DFT results

intact Zn–O bond near the amorphous Al2O3/amorphous InGa3Zn2O8 interface, 0.5 Å into the amorphous InGa3Zn2O8 from interface 2, total charge 0, reaction: among the atoms of Zn-O + H2O, a step that breaks O-Al, Al-O and O-H and forms In-O, O-Al and O-H
functional: HISS
remark: one path at one site in one model; a more direct path may be much lower; not checked against measurements
transition-state energy, ETS, with the bare neutral site and H2O in the gas phase as the energy zero: 0.75 eV

the (11-26)[1-100] symmetric tilt grain boundary in hcp Os
functional: DFT (r2SCAN)
remark: not checked against measurements
separation energy: 5.64 J/m2

AlN(0001), with NH2 on three in four of the top Al atoms and NH3 on the rest, reaction N-H* + Mo(NtBu)2(NMe2)2 → N-Mo(NtBu)(NHtBu)(NMe2)2* (Mo(NtBu)2(NMe2)2 = bis(tert-butylimido)bis(dimethylamido)molybdenum), 1.00 nm² cell, gas at 10 Pa
functional: transition-state theory on r²SCAN+rVV10
remark: this method missed its lab check on sticking probabilities; a lower path may exist; crowded by its periodic images; the polar slab has an unscreened field; the product can fall back, so it assumes a further step that takes 1 s; the saddle may be that of another motion; with estimated vibrations
log10(net TOF / s⁻¹) at 150 °C, without competing reactions: -26.9
log10(net TOF / s⁻¹) at 250 °C, without competing reactions: -25.4
log10(net TOF / s⁻¹) at 350 °C, without competing reactions: -24.4
log10(net TOF / s⁻¹) at 450 °C, without competing reactions: -23.7

bare ruthenium(0001), reaction Hf(MeCp)2Me(OMe) → Hf(MeCp)2(OMe)* + Me* (Hf(MeCp)2Me(OMe) = methoxo(methyl)bis(methylcyclopentadienyl)hafnium) at a full inhibitor layer of 3-hexyne (bound by hexyne → C6H9* + ½ H2; 3.2 per nm²), 1.57 nm² cell
functional: r²SCAN+rVV10
remark: not checked against measurements; a product has no bond to the surface, and might desorb
reaction energy from the separated reactants to the adsorbed products: 0.25 eV

bare β-Ga2O3(010), N atom (in C2H6N; bonded to 2 C, and to 2 Ga of the surface) of the adsorbed product of the step SiMe3(NMe2) → SiMe3* + NMe2*, coverage 0.73 per nm²
functional: HSE06 ΔSCF on r²SCAN+rVV10 geometries
remark: not checked against measurements; the surface is metastable, as it has a lower form; the product may have lower forms
binding-energy offset of the N 1s XPS peak from that of N bonded to 2 C and one Si in gas-phase N-(trimethylsilyl)dimethylamine: 1.21 eV

an O vacancy in a stack of amorphous Al2O3 between W(110) electrodes with 6.2 more O per nm², 5.4 Å from the electrode's outer plane at interface 1, in the amorphous Al2O3, at a site bonded to 4 Al, 8.8×10¹³ per cm²
functional: hybrid DFT (HSE06)
remark: one site in one model; unstable Bader basins
ΔN_Bader of the electrode due to the defect (positive for electrons gained): 0.94

hydroxylated monoclinic ZrO2(-111), with 4.5 bridging OH per nm², MoO2Cl2 adsorbed on a full inhibitor layer of trimethoxy(propyl)silane (bound by Si(nPr)(OMe)3 + H* → SiC5H13O2* + CH4O; 2.3 per nm²), less one molecule per cell,, 1.33 nm² cell, gas at 10 Pa
functional: transition-state theory on ωB97M-V//r²SCAN+rVV10
remark: not checked against measurements; with estimated vibrations
log10(θ) at adsorption-desorption equilibrium for the intact molecule, 400 °C, reactions ignored: 0.0

methyl-terminated amorphous SiO2 with residual OH (2.8 Si-CH3 and 1.4 OH per nm²), a model of SiOCH, reaction O-H* + SiH2I2 → O-SiHI2* + H2, 1.45 nm² cell, gas at 10 Pa
functional: transition-state theory on HSE06-D3(BJ)//r²SCAN+rVV10
remark: r2SCAN+rVV10 missed its lab check on sticking probabilities; one patch of a glass that a learned potential made; the slab may have a lower form; with estimated vibrations
log10 of the first-order rate constant for reaction of the adsorbed species, in s⁻¹, at 250 °C: -3.1

unpassivated clean GaN(10-10) surface, reaction Zn(C2H5)2(g) → ZnC2H5* + C2H5* (dissociative adsorption; ZnC2H5 goes to the N atom and C2H5 to the Ga atom) at two bonded surface atoms (bare Ga and bare N), 1.32 nm² cell
functional: RPBE//r²SCAN+rVV10
remark: not checked against measurements
ΔE_rxn from the separated reactants to the product: -1.42 eV

gaseous GaMe2I⁻, doublet, anion of: iododimethylgallium
functional: ωB97X-D3(BJ)
Ga(center)–C(ligand) distance: 2.023 Å
r(Ga-I): 2.684 Å
C-Ga-C bond angle: 113 degrees
angle C-Ga-I: 104 degrees

Si-O bond breaking by HF2⁻(aq) in SiO2 modeled as a Si(OSiH3)2(OH)-OSiH3 cluster, 3 further explicit waters, etchant at 1 mol/L, associative path
functional: ωB97M-V/SMD//B3LYP-D4
remark: this method missed its lab check
activation free energy at 25 °C (largest rise from the reactants or any earlier minimum): 44.5 kJ/mol
common logarithm of the transition-state theory (TST) rate per bond per second in 1 molar etchant at 25 °C: 5.0
log_10 of the per-bond second-order Eyring rate constant (M⁻¹ s⁻¹) at 25 °C in the dilute limit: 5.0

Pd–Pd pair (neutral atoms, isolated), lowest electronic state found, relative to the separate atoms
functional: scalar-relativistic CCSD(T)
remark: not checked against measurements; less sure, as one determinant describes the pair poorly
E_int at R = 0.45 Å: 4103.1 eV

bare W(110), reaction [C6H5N]H* + Mo(NtBu)2(NMe2)2 → [C6H5N]Mo(NtBu)2(NMe2)* + HNMe2 (Mo(NtBu)2(NMe2)2 = bis(tert-butylimido)bis(dimethylamido)molybdenum) at a full inhibitor layer of aniline (bound by aniline → C6H6N* + ½ H2; 2.0 per nm²), 1.48 nm² cell
functional: optB88-vdW//r²SCAN+rVV10
remark: not checked against measurements
reaction energy from the separated reactants to the adsorbed products: -1.27 eV
ΔE, separated reactants → separated products: -1.31 eV

CH3C(CH)CH on Al/Ir-terminated IrAl(110)
functional: rev-vdW-DF2
remark: this method missed its lab check
E_f (vs. CH4(g), H2(g)): 3.53 eV

intermediate in the gas-phase formation of NiH(SiH3)(CO)3 from Ni(CO)3 and SiH4 via oxidative addition, singlet, with both the old and the new bonds
functional: PW6B95-D3(BJ)//ωB97X-D3(BJ)
remark: not checked against measurements
298 K enthalpy referenced to the isolated reactants: -23.6 kJ/mol

zincite (ZnO), niobium substituting for zinc (Nb_{Zn}), charge +3, no free-carrier scattering, 1e20 defects/cm³, averaged over directions
functional: r²SCAN + T-matrix and Boltzmann transport
remark: this method missed its lab check on dopants that give free carriers; the defect's scattering is probably a little low; the change in the bonds probably reaches beyond the atoms calculated
LTC at 300 K with a 20 nm boundary MFP: 7.63 W/mK
LTC at 300 K with a 100 nm boundary MFP: 12.1 W/mK
LTC at 300 K with a 1000 nm boundary MFP: 17.5 W/mK

an isolated pair of neutral C and Br atoms, lowest electronic state found, classical scattering by the repulsive part of the potential, by centre-of-mass energy
functional: scalar-relativistic PBE0
remark: not checked against measurements
momentum transfer cross-section σmt at a collision energy of 100 eV: 2.46 Å²
momentum transfer cross-section σmt at a collision energy of 300 eV: 1.37 Å²
momentum transfer cross-section σmt at a collision energy of 1000 eV: 0.612 Å²
momentum transfer cross-section σmt at a collision energy of 3000 eV: 0.258 Å²

amorphous phase of In-Ga-Zn-O with 1:2:1 cation stoichiometry, O atom (neighbours Ga at 1.88 Å (which has 4 O), Ga at 1.92 Å (5 O), Ga at 1.93 Å (4 O), Zn at 2.30 Å (5 O); 2.41 Å from the defect) at interstitial H (charge -1; as H on metal; nearest metals Ga at 1.7 Å, Zn at 1.7 Å, Ga at 2.5 Å, Zn at 2.7 Å and Ga at 3.0 Å)
functional: LAK ΔSCF on r²SCAN geometries
remark: not checked against measurements; a learned potential made the glass; usually not the lowest form at this charge; includes a lasting rearrangement of the glass; without the cell's charged background, about 0.2 eV higher per unit of positive charge
core-electron binding energy shift ΔCEBE of O 1s from the O mean in the defect-free film: 0.23 eV

bare molybdenum(110), reaction Mo(NMe2)4 → Mo(NMe2)3* + NMe2* (Mo(NMe2)4 = tetrakis(dimethylamido)molybdenum) at a full inhibitor layer of acetic acid (bound by AcOH → C2H3O* + O* + ½ H2; 3.9 per nm²), less one molecule per cell,, 1.54 nm² cell, gas at 10 Pa
functional: transition-state theory on rev-vdW-DF2//r²SCAN+rVV10
remark: not checked against measurements; each molecule is taken to wait as the bound ion; its electronic state is in doubt; the adsorbed precursor is ionized, so this holds only at about one per cell; with estimated vibrations
Arrhenius Ea of the reaction from the adsorbed state at 250 °C: 0.37 eV
log10 of the first-order rate constant for reaction of the adsorbed species, in s⁻¹, at 250 °C: 5.8
log10 of the gross forward rate per site in s⁻¹ at 250 °C, not corrected for the reverse reaction: 3.8

rutile-structured TiO2 with 2 aluminum substituted for titanium and 1 missing oxygen atom per 8 formula units, lowest arrangement found, (101) film at 0% biaxial strain, space group Cm, the ideal rutile cell's axes
functional: r²SCAN+rVV10
remark: not checked against measurements
lattice parameter a: 4.534 Å
unit cell parameter b: 4.534 Å
lattice constant c: 2.954 Å
Vf.u.: 30.35 Å3
maximum lattice angle deviation from 90°: 1.7 degrees

the aqueous cleavage of the Al-O bond of [Al(H2O)5-OH2]³⁺ by water, 3 further explicit waters, in pure water, water exchange
functional: PBE0-D3(BJ)/SMD//B3LYP-D4
remark: this method missed its lab check; continuum solvation is poor at so high a charge
free energy of the pre-reaction complex with respect to the isolated reactants at 25 °C: -42.8 kJ/mol
ΔGTS relative to the free reactants for Al–O bond scission at 25 °C: 11.0 kJ/mol
Gibbs free energy change from the separated reactants to the product complex at 25 °C: -38.5 kJ/mol

isolated gold adatom on the (111) surface of copper subjected to 1.5% tensile biaxial strain
functional: r²SCAN+rVV10
remark: this method missed its lab check on metal adatoms
energy of adsorption from the free atom (negative for stable adsorption): -3.497 eV

Ag + Te system (two neutral atoms in free space), lowest electronic state found, head-on collision, by centre-of-mass energy
functional: scalar-relativistic PBE0
remark: not checked against measurements
minimum interatomic separation R_min in a collision at 1 eV: 2.005 Å
minimum interatomic separation R_min in a collision at 3 eV: 1.905 Å
minimum interatomic separation R_min in a collision at 10 eV: 1.718 Å
minimum interatomic separation R_min in a collision at 30 eV: 1.494 Å
minimum interatomic separation R_min in a collision at 100 eV: 1.227 Å
minimum interatomic separation R_min in a collision at 300 eV: 0.983 Å

amorphous phase of In-Ga-Zn-O with 2:2:1 cation stoichiometry, O atom (bonded to 3 In and 1 Ga at 1.95 to 2.48 Å), defect-free, quenched sample 7
functional: LAK on r²SCAN geometries
remark: such values missed their lab check; a learned potential made the glass
electric quadrupole coupling constant C_Q of the O-17 nucleus: 3.27 MHz

regular B-N bond near the interface of h-BN on monolayer MoS2, 1.8 Å into the h-BN from interface 1, total charge 0, reaction: among the atoms of B-N + H2, a step that breaks H-H and forms B-H and N-H
functional: RPBE
remark: one path at one site in one model; an end point may not be fully relaxed; may include a change elsewhere in the stack; not checked against measurements
reaction energy: 1.14 eV

the gas-phase dissociative ionization e⁻ + LaCl3(OH2) → LaCl2(OH2) + Cl⁺ + 2 e⁻
functional: ωB97M-V//ωB97X-D3(BJ)
remark: not checked against measurements
0 K thermochemical limit for the reaction: 18.58 eV

a-InGaZnO4 (cooling rate 270 K/ps), Zn atom (neighbours O at 1.89, 1.91, 1.93 and 2.08 Å; nearest metal Ga at 2.78 Å; 4.06 Å from the defect) at an O vacancy (charge +1; the missing O was bonded to 2 In and 1 Ga; nearest metals Ga at 1.8 Å, In at 2.0 Å, In at 2.5 Å, Ga at 3.5 Å and In at 3.5 Å)
functional: HSE06 on r²SCAN geometries
remark: a learned potential made the glass; this form is never the stable one in HSE06
s-projected atomic spin population (PAW sphere): 0.002 electrons
l = 1 projected spin population in the atom's PAW augmentation sphere: 0.003 electrons
spin-up minus spin-down d occupation in the atom's PAW sphere: 0.001 electrons

perovskite polymorph of CaTiO3, (110) film at 0% biaxial strain, space group P-1
functional: HSE06 on r²SCAN+rVV10 geometries
remark: not checked against measurements
calculated E_gap: 3.93 eV

gas-phase dissociative ionization e⁻ + TiCpMe → TiCp⁺ + CH3 + 2 e⁻
functional: r²SCAN-D4//ωB97X-D3(BJ)
remark: not checked against measurements
0 K thermochemical limit for the reaction: 8.34 eV

one Re adatom on freestanding monolayer h-BN with a ring vacancy of six atoms whose 6 edge atoms each bear one H
functional: r²SCAN+rVV10
remark: this method missed its lab check; a second code binds it more weakly; a lower state that displaces an atom of the sheet isn't counted
−ΔE_ads at the most stable site, relative to the free atom: 0.45 eV

Al(N(CH3)2)3* + RhF6* → Al(N(CH3)2)3F* + RhF5* on the Al/Rh-terminated RhAl(110) surface
functional: optB88-vdW//rev-vdW-DF2
remark: the same calculation in rev-vdW-DF2 missed its lab check; the path may rise further; a lower minimum lies just before the saddle; only an estimate, as no saddle converged; further bonds break past the saddle; the top lies below the separated reactants or products
activation energy relative to the separately adsorbed reactants: -1.36 eV

amorphous Si3N4 with 4.3 NH2 and 4.3 NH per 100 Å² of surface, reaction N-[C2H6ClSi]* + Ru(EtCp)2 → N-Ru(EtCp)* + [C2H6ClSi]EtCp (Ru(EtCp)2 = bis(ethylcyclopentadienyl)ruthenium) at a full inhibitor layer of dichlorodimethylsilane (bound by SiMe2Cl2 + H* → SiC2H6Cl* + HCl; 2.6 per nm²), 1.16 nm² cell
functional: ωB97M-V//r²SCAN+rVV10
remark: not checked against measurements; from a constrained structure, not a true saddle; its edge-sharing tetrahedra may be unusually reactive; one patch of a glass that a learned potential made; the slab has a lower form
TS energy relative to separated reactants: 5.35 eV
Ea from the adsorbed state: 6.30 eV